| Compound | Case | Method | Remark | Result |
|---|---|---|---|---|
| clean Ru(0001) | reaction Hf(NMe2)4 → C8H23HfN4* + H* (by C-H scission; Hf(NMe2)4 = tetrakis(dimethylamido)hafnium) at a full inhibitor layer of benzenethiol (bound by PhSH → C6H5* + S* + ½ H2; 1.9 per nm²), less one molecule per cell,, in-plane cell area 1.57 nm², pressure of the gas 10 Pa | transition-state theory on optB88-vdW//r2SCAN+rVV10 | not checked against measurements; assumes that the H is carried off; with estimated vibrations | log10 of the net rate per site in s⁻¹, ignoring competing reactions (150 °C) 4.1; log10 of the net rate per site in s⁻¹, ignoring competing reactions (250 °C) 3.1; log10 of the net rate per site in s⁻¹, ignoring competing reactions (350 °C) 1.6 |
| methylated amorphous SiO₂ as a model for SiOCH, with 2.8 Si–CH₃ nm⁻² and 1.4 OH nm⁻² | reaction OH* + HexSH → C6H13S* + H2O (HexSH = hexanethiol), in-plane cell area 1.45 nm², pressure of the gas 10 Pa | transition-state theory on ωB97M-V//r2SCAN+rVV10 | r2SCAN+rVV10 missed its lab check on sticking probabilities; one patch of a glass that a learned potential made; the slab may have a lower form | log10 of the net rate per site in s⁻¹, ignoring competing reactions (150 °C) -13.4; log10 of the net rate per site in s⁻¹, ignoring competing reactions (250 °C) -11.2; log10 of the net rate per site in s⁻¹, ignoring competing reactions (350 °C) -9.7; log10 of the net rate per site in s⁻¹, ignoring competing reactions (450 °C) -8.5 |
| a-Si₃N₄ slab terminated by NH₂ (4.3 nm⁻²) and NH (4.3 nm⁻²) | reaction [C4H7O2]* + Mo(CO)6 → [C4H7O2]Mo(CO)5* + CO at a full inhibitor layer of butanoic acid (bound by nPrCOOH + NH2* → C4H7O2* + NH3; 4.3 per nm²), in-plane cell area 1.16 nm², pressure of the gas 10 Pa | transition-state theory on ωB97M-V//r2SCAN+rVV10 | not checked against measurements; its edge-sharing tetrahedra may be unusually reactive; one patch of a glass that a learned potential made; the slab has a lower form; with estimated vibrations | log10 of the net rate per site in s⁻¹, ignoring competing reactions (150 °C) -10.2; log10 of the net rate per site in s⁻¹, ignoring competing reactions (250 °C) -8.3; log10 of the net rate per site in s⁻¹, ignoring competing reactions (350 °C) -7.0 |
| amorphous HfO₂ film surface with an areal OH density of 6.7/nm² | reaction GeH4 → GeH3* + H*, in-plane cell area 1.19 nm², pressure of the gas 10 Pa | transition-state theory on r2SCAN+rVV10 | this method missed its lab check on sticking probabilities; one patch of a glass that a learned potential made; the product can fall back, so it assumes a further step that takes 1 s; the product is barely a minimum; with estimated vibrations | log10 of the net rate per site in s⁻¹, ignoring competing reactions (150 °C) -25.1; log10 of the net rate per site in s⁻¹, ignoring competing reactions (250 °C) -22.9; log10 of the net rate per site in s⁻¹, ignoring competing reactions (350 °C) -21.4; log10 of the net rate per site in s⁻¹, ignoring competing reactions (450 °C) -20.3 |
| bare W(110) | reaction WCl5 → WCl4* + Cl*, 1.13 nm² cell, gas at 10 Pa | transition-state theory on optB88-vdW//r2SCAN+rVV10 | r2SCAN+rVV10 missed its lab check on sticking probabilities; a lower, reacted state exists; an upper limit; no saddle was found | log10 of the net rate per site in s⁻¹, ignoring competing reactions (150 °C) 4.1; log10 of the net rate per site in s⁻¹, ignoring competing reactions (250 °C) 4.1; log10 of the net rate per site in s⁻¹, ignoring competing reactions (350 °C) 4.0; log10 of the net rate per site in s⁻¹, ignoring competing reactions (450 °C) 4.0 |
| amorphous Al₂O₃ film surface with an areal OH density of 7.2/nm² | reaction OH* + OctSH → C8H17S* + H2O (OctSH = 1-octanethiol), in-plane cell area 2.22 nm², pressure of the gas 10 Pa | transition-state theory on HSE06-D3(BJ)//r2SCAN+rVV10 | r2SCAN+rVV10 missed its lab check on sticking probabilities; a lower path may exist; one patch of a glass that a learned potential made; the slab has a lower form | log10 of the net rate per site in s⁻¹, ignoring competing reactions (150 °C) -0.7; log10 of the net rate per site in s⁻¹, ignoring competing reactions (250 °C) -0.8; log10 of the net rate per site in s⁻¹, ignoring competing reactions (350 °C) -1.2; log10 of the net rate per site in s⁻¹, ignoring competing reactions (450 °C) -1.5 |